a NbPd2Pt(102) slab in Pmmn was studied in DFT-r2SCAN, where its work function equals 4.7 eV.

Within DFT-r2SCAN, the (10-11) surface of Rh3BSb in P63/mmc is found to have a work function of 4.5 eV.